DFT results

amorphous InGaZnO4 (cooled at 3 K/ps), Ga atom (neighbours O at 1.84, 1.86, 1.86 and 1.88 Å; nearest metal Zn at 2.96 Å; 2.57 Å from the defect) at interstitial H (charge 0; as H on metal; nearest metals Zn at 1.7 Å, In at 2.4 Å, Ga at 2.5 Å, Ga at 2.6 Å and In at 3.0 Å) by HSE06 on r2SCAN geometries (remark: a learned potential made the glass; this method's Ga and In couplings were 30 to 70% too small in two measured radicals; the isotropic part lacks core polarization; this form is never the stable one in HSE06) → isotropic ⁶⁹Ga hyperfine coupling -27.4 MHz, principal ⁶⁹Ga hyperfine value (smallest in size) -26.8 MHz, principal ⁶⁹Ga hyperfine value (middle in size) -27.6 MHz, principal ⁶⁹Ga hyperfine value (largest in size) -27.9 MHz
Ga$_{2}$O$_{3}$ with an amorphous structure, Ga atom (neighbours O at 1.80, 1.80, 1.87 and 1.88 Å; nearest metal Ga at 2.86 Å; 2.11 Å from the defect) at an O vacancy (charge +1; the missing O was bonded to 3 Ga; nearest metals Ga at 1.8 Å, Ga at 2.1 Å, Ga at 3.0 Å, Ga at 3.2 Å and Ga at 3.3 Å) by DFT (r2SCAN) (remark: not checked against measurements; a learned potential made the glass; this method's Ga and In couplings were 30 to 70% too small in two measured radicals; the isotropic part lacks core polarization; this form is never the stable one in HSE06) → isotropic ⁶⁹Ga hyperfine coupling 11.9 MHz, principal ⁶⁹Ga hyperfine value (smallest in size) 5.6 MHz, principal ⁶⁹Ga hyperfine value (middle in size) 7.6 MHz, principal ⁶⁹Ga hyperfine value (largest in size) 22.6 MHz
amorphous gallium-zinc oxide (5:1 Ga:Zn), Ga atom (neighbours O at 1.84, 1.86, 1.87 and 1.89 Å; nearest metal Ga at 3.00 Å; 4.53 Å from the defect) at an O vacancy holding one H (charge 0; as H on metal; the missing O was bonded to 3 Ga; nearest metals Ga at 1.7 Å, Ga at 2.2 Å, Ga at 2.4 Å, Ga at 3.1 Å and Zn at 3.5 Å) by LAK on r2SCAN geometries (remark: not checked against measurements; a learned potential made the glass; the isotropic part lacks core polarization; this form is never the stable one in HSE06) → isotropic ⁶⁹Ga hyperfine coupling 91.0 MHz, principal ⁶⁹Ga hyperfine value (smallest in size) 87.0 MHz, principal ⁶⁹Ga hyperfine value (middle in size) 88.0 MHz, principal ⁶⁹Ga hyperfine value (largest in size) 98.0 MHz
amorphous gallium-zinc oxide (1:1 Ga:Zn), Ga atom (neighbours O at 1.83, 1.91 and 2.01 Å; nearest metal Ga at 2.72 Å; 1.63 Å from the defect) with the most spin in its sphere at an O vacancy (charge +1; the missing O was bonded to 2 Ga and 1 Zn; nearest metals Ga at 1.6 Å, Ga at 1.8 Å, Zn at 2.5 Å, Ga at 3.0 Å and Zn at 3.3 Å) by DFT (r2SCAN) (remark: not checked against measurements; a learned potential made the glass; this method's Ga and In couplings were 30 to 70% too small in two measured radicals; the isotropic part lacks core polarization; this form is never the stable one in HSE06) → isotropic ⁶⁹Ga hyperfine coupling 2112 MHz, principal ⁶⁹Ga hyperfine value (smallest in size) 2051 MHz, principal ⁶⁹Ga hyperfine value (middle in size) 2053 MHz, principal ⁶⁹Ga hyperfine value (largest in size) 2232 MHz